We ran r2SCAN on NiCu3 (space group P4/mmm) and found that its average DOS within approximately ±0.4 eV of the Fermi level is 0.702 states/eV per atom.
We ran HSE06 on zirconium chromium tantalum carbide (ZrCrTa2C4) (space group C2/m, #12) and found that its average DOS within approximately ±0.4 eV of the Fermi level is 0.157 states/eV per atom, its spin polarisation in the vicinity of the Fermi level is -28.71 % and its largest on-site spin moment is 2.612 Bohr magnetons.
When hafnium platinum aluminum germanide (Hf3PtAl3Ge2) (space group P31m, #157) is calculated with r2SCAN, the average DOS within approximately ±0.4 eV of the Fermi level is 0.568 states/eV per atom.
We ran HSE12s on a substitutional lead impurity at the magnesium site (Pb_Mg) (12-fold site) in anticotunnite magnesium silicide (1 in 16) and found that its average DOS within approximately ±0.4 eV of the Fermi level is 0.182 states/eV per atom.
We ran HSE06 on Mn substituting for Ti in TiCuAl5 (space group R3m) (1 in 4) and found that its average DOS within approximately ±0.4 eV of the Fermi level is 0.388 states/eV per atom, its spin polarisation in the vicinity of the Fermi level is 5.35 %, its total spin moment m_s of the cell is 0.182 Bohr magnetons and its largest on-site spin moment is 4.138 Bohr magnetons.
We ran PBEsol on palladium diselenide (PdSe2) (space group Pa-3, #205) and found that its average DOS within approximately ±0.4 eV of the Fermi level is 0.591 states/eV per atom.
We ran HISS on intermetallic Mg4La2PdAu (space group Amm2, #38) and found that its average DOS within approximately ±0.4 eV of the Fermi level is 0.474 states/eV per atom.
When Pt substituting for Rh (site 4 of 4) in ScNb2Rh9 (space group P4/mmm) (5.56% Pt) is calculated with r²SCAN+SOC, the average DOS within approximately ±0.4 eV of the Fermi level is 0.726 states/eV per atom.
We ran HSE06 on a substitutional gallium impurity at the aluminum site (Ga_Al) (next to 3 Ag and 9 Al) in intermetallic AgCuAl2 (space group P3m1, #156) (1 in 18) and found that its average DOS within approximately ±0.4 eV of the Fermi level is 0.244 states/eV per atom.
When a neutral F interstitial in Rb2OsF6 (space group Fm-3m) (36-atom cell) is calculated with vdW-DF-cx, the average DOS within approximately ±0.4 eV of the Fermi level is 0.416 states/eV per atom, the spin polarisation in the vicinity of the Fermi level is -90.64 %, the total spin moment m_s of the cell is 6.955 Bohr magnetons and the largest on-site spin moment is 1.565 Bohr magnetons.
We ran HSE06 on MnIrSn (space group F-43m) and found that its average DOS within approximately ±0.4 eV of the Fermi level is 0.499 states/eV per atom, its spin polarisation in the vicinity of the Fermi level is -19.21 %, its G_VRH is 35.00 GPa, its Hill Young's modulus E_H is 96.15 GPa, its elastic tensor component C11 is 171.6 GPa and its elastic tensor component C12 is 104.1 GPa.
When a neutral nickel monovacancy (V_Ni) in intermetallic Sc2NiAl (space group Pmm2, #25) (32-atom cell) is calculated with r2SCAN, the average DOS within approximately ±0.4 eV of the Fermi level is 0.596 states/eV per atom.
When lithium lanthanum niobium oxide (Li3LaNb4O12) (space group Im-3, #204) is calculated with HSE12s+SOC, the average DOS within approximately ±0.4 eV of the Fermi level is 0.163 states/eV per atom.
We ran r2SCAN on neutral cobalt on the titanium site (Co_Ti) (12-fold site) in titanium cobalt selenide (Ti6CoSe2) (space group P31m, #157) (27-atom cell) and found that its average DOS within approximately ±0.4 eV of the Fermi level is 0.754 states/eV per atom.
When a neutral F interstitial in ZnNbF6 (space group R-3) (32-atom cell) is calculated with vdW-DF-C09 (remark: doubtful: the average over energy may be far from the value at the Fermi level itself, and can even change the other way), the average DOS within approximately ±0.4 eV of the Fermi level is 0.830 states/eV per atom.
When a substitutional silver impurity at the palladium site (Ag_Pd) in intermetallic HfPd (space group Cmcm, #63) (1 in 12) is calculated with BEEF-vdW, the average DOS within approximately ±0.4 eV of the Fermi level is 0.805 states/eV per atom.